DFT results

We ran LDA on Ti4Ta2NbMoC8 (Pm) (remark: doubtful: it includes the strain energy of another functional's geometry) and found that its energy of mixing from Ti2TaNbC4 and Ti2TaMoC4 in the R3m structure is -0.349 meV/atom.